Calculations on tetragonal LiAgGa2S4 (I-42m, #121) with LDA (remark: without LO-TO splitting) yield a highest zone-center phonon frequency of 453 cm-1.

Calculations on rhombohedral Sr3Bi2Se6 (R-3m, #166) (-1% [1-100] uniaxial strain) with vdW-DF-cx yield a calculated smallest direct gap of 0.684 eV.

Calculations on orthorhombic SrZnGa (Imm2, #44) with HSE06 yield a density of states within about 0.2 eV of the Fermi level of 0.327 states/eV per atom.

Calculations on RbKZnO2 (I4mm) with MACE-MPA-0 (machine-learned potential) yield an elastic constant C44 of 6.52 GPa, a Poisson's ratio (Hill average) of 0.322, a longitudinal speed of sound in a polycrystal of 3.563 km/s, a transverse speed of sound in a polycrystal of 1.826 km/s and an elastic Debye temperature of 213.7 K.

Calculations on orthorhombic WSi3O8 (Immm, #71) with PBEsol yield a bulk modulus of 283 GPa.

With BLYP, we obtain for tetragonal RuCo2NiSi8 (P4/mmm, #123) (+3% isotropic strain within the (001) plane) a calculated band gap of 0.00 eV.

With PBEsol, we obtain for cubic Hf2RuRh (Fm-3m, #225) a lowest optical phonon at the zone centre (negative if imaginary) of 147.8 cm⁻¹.

Calculations on tetragonal KLiZnSe2 (I-4m2, #119) with PET-OMat-S (machine-learned potential) yield a volume of 24.0 Å³/atom.

With r2SCAN, we obtain for CsGeSbBr6 (P312) a volume of 41.5 Å³/atom.

Calculations on rhombohedral MgCdZnS3 (R3m, #160) (+1% [11-20] uniaxial strain) with SevenNet-0 (machine-learned potential) yield an energy relative to the unstrained cell of 0.397 meV/atom and a uniaxial stress, positive in tension of 0.551 GPa.

With HISS, we obtain for hexagonal Ag2Cu3In (P-62m, #189) a density of states within about 0.2 eV of the Fermi level of 0.236 states/eV per atom.

With PBEsol, we obtain for rhombohedral Cs3NbSeTe3 (R3m, #160) a mean electron effective mass of 1.01 m_e.

Calculations on tetragonal V2Ag3Zn (P4/mmm, #123) (lattice fixed to that of V2Pt3Zn) with r2SCAN+rVV10 yield a density of states within about 0.2 eV of the Fermi level of 0.854 states/eV per atom.

Calculations on hexagonal NbVCN (P-6m2, #187) with PBEsol yield a bulk modulus of 309 GPa.

With LDA, we obtain for MoNbW2C2 (Pm) a calculated band gap of 0.00 eV.

Calculations on tetragonal AgCu2Al (I4/mmm, #139) with r2SCAN yield a formation energy of -0.07 eV/atom.